Cl/Ge(111), reaction P(SiH3)3(g) + Cl* → P(SiH3)2* + SiH3Cl(g) (exchange with a surface group; the two bonds swap partners) at a surface Ge atom, 1.25 nm² surface cell
functional: r²SCAN+rVV10
zero-point correction to the adsorption energy before reaction: 0.00 eV
zero-point correction to the reaction energy (from the separated reactants to the separated products): 0.05 eV